Computed values

formula; space group; theory; remark; ΔEf [eV/atom]; measured
Mg2SiS4; P-3m1; AM05; -; -1.06; -
cadmium copper arsenide CdCuAs; I4_1md; PET-OMat-S (machine-learned potential); -; 0.11; -
CrPt6Sn; P4/mmm; PET-OMat-S (machine-learned potential); -; -0.30; -
Ti-Ta-Ir-Co compound TiTaIrCo5; Pmm2; LDA; doubtful: it includes the strain energy of another functional's geometry; -0.40; -
Ge3Si2C3; Fmm2; OFR2; -; 0.27; -
sodium lithium copper carbide Na2LiCu3C6; R32; r²SCAN; -; 0.24; -
Zn2NF; I4_1/amd; RPA@r²SCAN; -; -0.94; -
Na2SO4; Cmcm; AM05; -; -1.81; formation enthalpy -330.9 kcal/mol (III, 298 K)
MgMn2SSe2; Imm2; HSE06; not the ground state; -1.20; -
Ni-Au-Sn compound NiAuSn6; R-3; r²SCAN; -; 0.02; -
Mg-Zr-Mo compound MgZr2Mo; P4/mmm; PET-MAD-S 1.6 (machine-learned potential); -; -0.03; -
lanthanum niobium phosphide LaNbP2; R-3m; PBEsol; -; -1.15; -
Ag4TeSe2; P1; r²SCAN-L; doubtful: it includes the strain energy of another functional's geometry; -0.04; -
yttrium ruthenium nickel germanide Y2RuNiGe4; Amm2; SevenNet-0 (machine-learned potential); -; -0.69; -
MgGe2ZnO4; Pmm2; rev-vdW-DF2; -; -1.47; -
Ir-Ni-Cu compound Ir5NiCu4; P3m1; optB86b-vdW; doubtful: it includes the strain energy of another functional's geometry; 0.12; -
SnPtS2Te2; Imm2; WC; doubtful: it includes the strain energy of another functional's geometry; -0.30; -
PtSnMoS6; P3m1; rev-vdW-DF2; -; -0.52; -
cadmium mercury sulfide Cd3HgS4; Pmm2; PET-OMat-S (machine-learned potential); -; -0.51; -
Ni-Cu-Ag-In compound Ni6CuAgIn4; I4/mmm; AM05; -; -0.05; -
Ga5Al3N5As3; Pm; HSE06; doubtful: it includes the strain energy of another functional's geometry; -0.03; -
ruthenium germanide Ru2Ge; P6_3/mmc; r²SCAN; doubtful; 0.08; -
bismuth gallium oxide BiGaO3; P4mm; rev-vdW-DF2; -; -1.70; -
CaZnAsH; R-3m; r²SCAN; -; -0.81; -